With r2SCAN, we obtain for TiTa [P4/nmm, No. 129] a net spin moment of 0.0 μB/atom.
Calculations on Ti2Ni2Sn [P42/mnm, No. 136] with r2SCAN, from the optical spectrum yield a free-carrier plasma frequency ωp of 1.95 eV.
Calculations on 2H-tungsten ditelluride with HSE06 yield a computed energy band gap of 1.1 eV. Measurements on WTe2 (1T', 6-layer polytype) find a band gap of 0.06 eV (quantum spin Hall monolayer on bilayer graphene/6H-SiC, ARPES).
Calculations on CHB [P4/nmm, No. 129] with r2SCAN+rVV10 yield an average volume per atom of 7 Å³/atom.
With r2SCAN, Reuss's bound at 300 K, we obtain for Sc4SnS8 [C2/m] a Reuss bulk modulus KR at 300 K (r2SCAN) of 48.4 GPa.
Calculations on HgIn2Te4 (210) [P-42c, No. 112] with r2SCAN+rVV10 yield a surface energy σ of 0.5 J/m^2.
Calculations on TlErSe2 [R-3m, No. 166] with r2SCAN+rVV10 (remark: 4f moments left out) yield a net spin moment of 0.0 μB/atom.
With r2SCAN+U, we obtain for TiNbO4 [C2/c, No. 15] (remark: the magnetic order is undecided) a largest local moment of 0.78 Bohr magnetons, a volume magnetization μ0M of 0.18 T and an energy of the lowest non-ferromagnetic order relative to the ferromagnetic state of 0.3 meV per magnetic atom.
With HSE06, we obtain for HgZnSnTe4 [I-4, No. 82] a computed energy band gap of 1.2 eV.
With r2SCAN, we obtain for CaB2C14 (110) [Fmm2, No. 42] a surface energy σ of 2.5 J/m^2.
With Boltzmann equation in PET-MAD, on a structure that the potential relaxed and DFT didn't, we obtain for Cs2Cd3GeSe6 [C2/c] (temperature: 300) a direction-averaged lattice thermal conductivity at 300 K from the phonon BTE with a machine-learning interatomic potential of 0.39 W/mK, a highest principal lattice thermal conductivity at 300 K from the Peierls–Boltzmann equation with a machine-learned force field of 0.45 W/mK, a min. principal κL (300 K, BTE, MLIP) of 0.27 W/mK, a κL,max/κL,min at 300 K (MLIP, BTE) of 1.66, a mean lattice contribution to the thermal conductivity at 300 K with all elements monoisotopic (Boltzmann equation, machine-learnt potential) of 0.40 W/mK and an avg. phonon linewidth/frequency (300 K, BTE, ML potential) of 4.83 %.
Calculations on the (100) surface of Tl2WO3(TeO3) [P213, No. 198] with r2SCAN (remark: perhaps lowered by a distortion) yield a surface energy σ of 0.3 J/m^2.
Calculations on MgCdZnP2 [P3m1, No. 156] with r2SCAN+rVV10 yield an enthalpy of formation of -0.4 eV per atom.
Calculations on CdGaPS [R3m, No. 160] with r2SCANh yield a net spin moment of 0.0 μB/atom.
With r2SCAN+U, we obtain for Cu8ZnCoTa6O24 [P1, No. 1] a ρ_calc of 8.03 g/cc and an energy above the convex hull of competing phases of 71 meV/atom.
Calculations on CdSb2 [I4122] (temperature: 300) with r2SCAN+rVV10 yield a lattice thermal conductivity along the most conductive direction at 300 K (BTE, r2SCAN) of 2.52 W/mK, an average lattice thermal conductivity κL at 300 K without isotope scattering (Boltzmann transport equation, r2SCAN) of 1.73 W/mK, a four-phonon scattering rate of heat-carrying phonons normalized to their total rate at 300 K (Boltzmann equation, r2SCAN functional) of 14.6 %, a r2SCAN BTE mean free path Λ50 at 50% thermal conductivity accumulation at 300 K of 41.8 nm, a lattice thermal conductivity along the a axis at 300 K from the Boltzmann transport equation with r2SCAN of 1.33 W/mK and a BTE-calculated b-direction phonon thermal conductivity κph at 300 K in r2SCAN of 1.33 W/mK.
Calculations on the (001) surface of BaGa2Si4 [Fddd] with r2SCAN yield a work function Φ of 3.9 eV.
Calculations on shcherbinaite (vanadium pentoxide) with DD-RSH-CAM yield a computed energy band gap of 4.6 eV. As measured, it has a band gap of 2.24 eV (orthorhombic, semiconducting state, below transition temperature).
With r2SCAN, we obtain for FeOsSi4 [Cmce, No. 64] a net spin moment of 0.0 μB/atom.
With r2SCAN, we obtain for TiTa5C6 [C2/m] an enthalpy of formation of -0.8 eV per atom.
With r2SCAN+U, we obtain for Ir2WO6 [P321, No. 150] a shear modulus of 100 GPa and a Young's modulus of 265 GPa.
Calculations on Ag2Cr3Hf4Si3O24 [P1, No. 1] with r2SCAN (remark: without LO-TO splitting) yield an ω_max(Γ) of 1109 cm^-1.
Calculations on Zn2(BF4)As [C2] with r2SCAN+rVV10 yield a net spin moment of 0.0 μB/atom.
Calculations on LiNb2O4 [Pnnm, No. 58] with Meep, on r2SCAN yield a 365 nm extinction ratio as a wire-grid polarizer of 15.5 dB and a wire-grid polarizer transmittance at 365 nm of 74 %.